single-atom F adsorbate on the Se face of unsupported Janus 2H WSSe monolayer
functional: HSE06 hybrid DFT
remark: not checked against measurements
binding energy of the free neutral atom to the sheet (positive if bound): 1.13 eV

interstitial H inside the layer of free-standing monolayer GaSe
functional: rev-vdW-DF2
remark: its spin or shape changed in this method; not checked against measurements
binding energy of the free neutral atom to the sheet (positive if bound): 0.88 eV

Sc adatom on free-standing monolayer 2H-MoSe2
functional: r2SCAN+rVV10
remark: the same atoms are lower as another defect; not checked against measurements
binding energy of the free neutral atom to the sheet (positive if bound): 2.02 eV

Cl_ad on free-standing ML GaTe
functional: HSE06 hybrid DFT
remark: not checked against measurements
binding energy of the free neutral atom to the sheet (positive if bound): 1.18 eV